DFT results

Ia-3 In$_{2}$O$_{3}$ containing 1.9×10²¹ Ti atoms/cm³ in place of 6.25% of the In atoms (periodic array of neutral dopants, site beside 6 O, at the undoped r2SCAN lattice, site symmetry 2, no spin-orbit coupling) was studied in LAK on r2SCAN geometries (remark: the same calculation in HSE06 missed its lab check; another form is close in energy, and other methods may prefer it), where its calculated doping-induced band gap change between the host-like band edges equals 0.170 eV.